Calculated properties

At the r2SCAN+rVV10 level, a shorted capacitor of wurtzite ZnO (0001) between N-ended TiN(111) electrodes (8 cation planes thick, rock-salt TiN strained to fit the film, single domain, at the interface that the polarization points toward) (remark: not checked against measurements; an electrode reconstructed; an interface reacted) shows an areal density of Zn(film)–N(electrode) contacts of 11.1 per nm², a minimum d(Zn–N) across the interface (film Zn, electrode N) of 2.01 Å, a mean contact distance between the film's zinc and the electrode's nitrogen atoms of 2.13 Å, an areal density of Zn(film)–Ti(electrode) contacts of 14.3 per nm², a minimum d(Zn–Ti) across the interface (film Zn, electrode Ti) of 2.99 Å and a mean contact distance between the film's zinc and the electrode's titanium atoms of 3.14 Å.